Simulation summary

Compound  Space group  System  Method  Remark  Result
In₆TeSSe₄  Cm  biaxial ε∥ = -2.4%, (001) plane  SevenNet-l3i5+D3(BJ) (machine-learned potential)  -  energy relative to the unstrained cell 5.076 meV/atom; mean in-plane stress, positive in tension -1.243 GPa
Pb2GeSiO8  Cmm2  on the lattice of Sn2GeSiO8  LDA  -  theoretical band gap 0.45 eV
Cu₂NF  P-4m2  +1.2% uniaxial deformation along [110]  LDA  -  density of states within about 0.2 eV of the Fermi level 0.329 states/eV per atom; mean Fermi velocity 3.504 10⁵ m/s
Mn₆Zn₂CSe  P4/mmm  -  MACE-MPA-0 (machine-learned potential)  without LO-TO splitting  highest zone-center phonon frequency 786 cm⁻¹
WMoSTe₃  Imm2  (010) plane strained biaxially by -3%, remaining dimensions unchanged  rev-vdW-DF2  doubtful  energy relative to the unstrained cell 26.16 meV/atom
Bi₂O₃  Fd-3m  -  LDA  without LO-TO splitting  highest zone-center phonon frequency 585 cm⁻¹
PbSc₂ZrO₆  I-42m  -  GGA-PBEsol  -  density 6.498 g/cm³; mean distance to the nearest neighbour 2.137 Å; lattice constant a 5.499 Å; lattice constant c 8.185 Å; mean distance from the Sc site to its 6 nearest neighbours 2.076 Å
Zn₂PCl  P3m1  (0001) plane strained biaxially by +3%, remaining dimensions unchanged  LDA (VWN)  -  theoretical band gap 0.00 eV
CaCo₂Ge₂  I4/mmm  -  GGA-PBEsol  -  density of states within about 0.2 eV of the Fermi level 0.450 states/eV per atom; Drude plasma energy (mean over directions) 3.768 eV; Drude plasma energy (in the basal plane) 3.327 eV; Drude plasma energy (along c) 4.522 eV; resistivity times mean free path, ρλ (mean over directions) 16.68 10⁻¹⁶ Ω m²; resistivity times mean free path, ρλ (in the basal plane) 19.17 10⁻¹⁶ Ω m²
Al4PN3  P-43m  -  GGA-PBE  -  lowest optical phonon at the zone centre (negative if imaginary) 247.2 cm⁻¹
Ba₂ZrTiO₆  P4/mmm  biaxial ε∥ = +1.5%, (110) plane  PBE0  -  theoretical smallest direct gap 4.346 eV
TaNb₂N₃  C2/m  at p = 7.5 GPa  r2SCAN+rVV10  -  density of states within about 0.4 eV of the Fermi level 0.378 states/eV per atom
In₄TeSeS₂  P3m1  -  PBE+D3(BJ)  -  volume 29.1 Å³ per atom
MgCd₂HgS₄  P3m1  -  PET-OMat-S (machine-learned potential)  without LO-TO splitting  highest zone-center phonon frequency 341 cm⁻¹
InAlN2  P3m1  +1.5% uniaxial strain along [0001]  GGA-PBEsol  -  mean transverse strain -0.392 %
In₂Ga₃AlN₆  P3m1  -  PBE+D3(BJ)  -  formation energy -0.55 eV per atom
Pb₂TiSnO₆  Pmm2  biaxial ε∥ = -1.5%, (001) plane  SevenNet-l3i5 (machine-learned potential)  -  energy relative to the unstrained cell 0.233 meV/atom; mean in-plane stress, positive in tension 1.401 GPa
ordered Ta₀.₅Nb₀.₅N  P4/mmm  -  GGA-PBE  doubtful  density of states within about 0.2 eV of the Fermi level 0.455 states/eV per atom; mean Fermi velocity 8.005 10⁵ m/s
NbCrN₂  P4/mmm  -  HSE06  -  theoretical band gap 0.00 eV
HgZnTe2  R3m  +1.2% biaxial strain in the (11-20) plane  GGA-PBE  -  energy relative to the unstrained cell 1.909 meV/atom; mean in-plane stress, positive in tension 0.811 GPa
LuOBiS2  P4/nmm  on the lattice of LaOBiS2  r2SCAN+D3(BJ)  -  theoretical smallest direct gap 1.097 eV
Sr₅Si₃  I4/mcm  biaxial ε∥ = +1.5%, (001) plane  GGA-PBE  doubtful  density of states within about 0.4 eV of the Fermi level 0.491 states/eV per atom
SnGeSSe₃  -  freestanding sheet  HSE06  doubtful  ionization potential 6.44 eV
Ni3TlTe3  P63/m  -  SevenNet-l3i5 (machine-learned potential)  -  elastic constant C44 7.53 GPa; Poisson's ratio (Hill average) 0.384; longitudinal speed of sound in a polycrystal 2.372 km/s; transverse speed of sound in a polycrystal 1.028 km/s; elastic Debye temperature 121.2 K